Computed values

Al₃NPAs (#8) was studied in DFT (PBEsol) (remark: doubtful: it relaxed to a cell whose proportions differ from the given one's by over 8%), where its volume per atom equals 17.1 Å^3/atom.
Na₂YBiO₄ (#10) (under 5 GPa) was studied in OFR2, where its volume per atom equals 13.4 Å^3/atom.
Within LAK, Ta₃VW₄ (#123) is found to have a volume per atom of 16.8 Å^3/atom.
Within MACE-MPA-0 (machine-learned potential), LaYBi₂ (#166) ((101̄0) plane strained biaxially by +0.5%) is found to have a volume per atom of 34.6 Å^3/atom.